First-principles data

With r²SCAN, we obtain for AcHF10B2 [No. 11] a mean electron effective mass of 0.62 m_e.
Calculations on C6H11Cl5OZr [P-1] with r2SCAN+rVV10 yield a nearest neighbours (H–C) of 1.09 Å, a nearest neighbours (C–O) of 1.22 Å, a nearest neighbours (C–C) of 1.47 Å, a nearest neighbours (C–Cl) of 1.74 Å, a nearest neighbours (Zr–O) of 2.20 Å and a nearest neighbours (Zr–Cl) of 2.36 Å.
With r²SCAN, we obtain for the lanthanum silver nitride La6Ag3N2 [No. 139] a plasma frequency of 2.58 eV, a rms Fermi velocity of 2.77 ×10⁵ m/s, a resistivity times mean free path of 23.0 ×10⁻¹⁶ Ω m², a lowest plasma frequency of 0.99 eV, a highest plasma frequency of 3.09 eV and a resistivity times mean free path along best axis of 16.3 ×10⁻¹⁶ Ω m².
With r²SCAN, we obtain for Sc5Mg2Pd2Au intermetallic [No. 127] a mean Bader basin volume (Sc) of 13.7 Å³, a mean Bader basin volume (Mg) of 17.1 Å³, a mean Bader basin volume (Pd) of 37.4 Å³ and a mean Bader basin volume (Au) of 36.5 Å³.